DFT results

Formula  Symmetry  System  Method  Remark  Result
Mg2CoSn  P63/mmc  (0001) surface, 8.6 Å film  HSE  -  N(E) within ~0.2 eV of E<sub>F</sub> 0.327 states/eV per atom
TiPt<sub>8</sub>  -  thin film exposing the (100) face, approx. thickness 8 Å, Pd instead of the outermost Pt  HSE  -  N(E) within ~0.2 eV of E<sub>F</sub> 0.660 states/eV per atom
V5Ir  Cmmm  (010) surface, 18.7 Å film  DFT-LDA  -  N(E) within ~0.2 eV of E<sub>F</sub> 0.999 states/eV per atom
Pd<sub>7</sub>In(100) surface  I4/mmm, tetragonal  slab thickness = 5.9 Å  r²SCAN  -  N(E) within ~0.2 eV of E<sub>F</sub> 1.317 states/eV per atom
Y<sub>4</sub>ScAs<sub>5</sub>  I4/m, tetragonal  -  GGA-PBEsol  -  N(E) within ~0.2 eV of E<sub>F</sub> 0.128 states/eV per atom; Hill shear modulus 54.30 GPa; Young's modulus (Voigt–Reuss–Hill average) 134.1 GPa; elastic stiffness c11 184.5 GPa; elastic stiffness c12 43.28 GPa; elastic stiffness c13 25.65 GPa
RhPt3  I4/mmm  (100) surface, 7.8 Å film  GGA-PBEsol  -  N(E) within ~0.2 eV of E<sub>F</sub> 1.674 states/eV per atom
Sr<sub>3</sub>Mg<sub>2</sub>Au<sub>3</sub>Sn(010) surface  Amm2, orthorhombic  slab thickness = 20.2 Å  r²SCAN  -  N(E) within ~0.2 eV of E<sub>F</sub> 0.580 states/eV per atom
Sc<sub>3</sub>RhAu<sub>2</sub>(101) surface  P4/mmm, tetragonal  slab thickness = 9.4 Å  r²SCAN+SOC  doubtful  N(E) within ~0.2 eV of E<sub>F</sub> 0.758 states/eV per atom
MgIrGe  P4/nmm  (100) surface, 12.2 Å film  r²SCAN  -  N(E) within ~0.2 eV of E<sub>F</sub> 0.453 states/eV per atom
Mg<sub>2</sub>In<sub>5</sub>Bi(100) surface  Pbam, orthorhombic  slab thickness = 6.8 Å  GGA-PBEsol  -  N(E) within ~0.2 eV of E<sub>F</sub> 0.432 states/eV per atom
AgIn4  I4/mmm  (110) surface, 7.0 Å film  GGA-PBEsol  doubtful  N(E) within ~0.2 eV of E<sub>F</sub> 0.470 states/eV per atom
SrIr<sub>4</sub>In<sub>6</sub>(001) surface  I-42m, tetragonal  slab thickness = 15.0 Å  GGA-PBEsol  -  N(E) within ~0.2 eV of E<sub>F</sub> 0.706 states/eV per atom
Nb<sub>5</sub>Mo<sub>4</sub>  P-3m1, trigonal  -  r²SCAN+SOC  -  N(E) within ~0.2 eV of E<sub>F</sub> 0.622 states/eV per atom
Mg<sub>4</sub>Rh<sub>2</sub>Ag<sub>3</sub>(0001) surface  P-3m1, trigonal  slab thickness = 8.4 Å  r²SCAN  -  N(E) within ~0.2 eV of E<sub>F</sub> 0.349 states/eV per atom
Ge<sub>4</sub>C(11-20) surface  R-3m, rhombohedral  slab thickness = 3.7 Å  GGA-PBEsol  -  N(E) within ~0.2 eV of E<sub>F</sub> 0.520 states/eV per atom
HfTi2Sb  -  (001) film, about 8 Å thick (on the ordered crystal's own axes), with Zr for the outermost Ti  GGA-PBEsol  -  N(E) within ~0.2 eV of E<sub>F</sub> 1.274 states/eV per atom; spin polarization near the Fermi level 1.40 %; maximum site-projected spin moment 0.191 Bohr magnetons